Calculated properties

Si27C18O45H54 model of organosilicate glass (SiCOH) with a methyl-to-silicon ratio of 2:3, one Xe atom, at the migration bottleneck of one glass model, centred 1.86 Å from the nearest atom before gas insertion, tightest contact 3.00 Å from guest Xe to host H by r²SCAN on r²SCAN+rVV10 geometries (remark: not checked against measurements; the glass is a bond-switching model; one of the path's saddles is unconfirmed, so the barrier may be too low; a lower path may be missing) => E_a for permeation (highest transition state on the easiest route through the glass vs. the free gas) 0.79 eV, E_TS − E_min for diffusion (TS: highest point of the easiest path through the glass, min: lowest-energy site) 0.67 eV
densified amorphous SiO2, one HF molecule by r²SCAN on r²SCAN+rVV10 geometries (remark: not checked against measurements; the glass is a bond-switching model; in some cells a lower path may be missing) => median of E_TS − E_gas for permeation over 5 cells (TS: highest point of the easiest path through the glass, gas: free-gas reference state) 0.72 eV, median diffusion barrier over 5 cells (highest point on the lowest-barrier path through the glass, relative to the lowest-energy site) 1.03 eV